With PET-OMat-S (machine-learned potential), we obtain for Ca$_2$Cu$_3$PdGe$_2$P$_2$ [C2] a formation energy per atom of -0.57 eV per atom.